Simulation summary

Q: What does r²SCANh give for ZnTi3O7 (space group R3) (remark: without LO-TO splitting)?
A: The top optical phonon is 759 cm-1.